At the ωB97M-V/SMD//B3LYP-D4 with no outer waters level, aqueous [Au(C5H7O2)(H2O)3]²⁺ (square planar, singlet, ligand bound by 1 C; ligand, in any protonation state: acetylacetonate) (remark: a structure keeps a stray imaginary mode) shows a Wiberg bond order from Au to the ligand's C of 0.68, a lowest Wiberg bond order from Au to water of 0.18 and a highest Wiberg bond order from Au to water of 0.38.